compound; symmetry; theory; remark; hole conductivity effective mass (directional harmonic mean) [m_e]
rhombohedral ScInS2; R-3m; PBEsol; doubtful: the gap is so narrow that the bands may be inverted; 0.250
Cs5CuSb2; R-3m; r2SCAN+D3(BJ); -; 0.905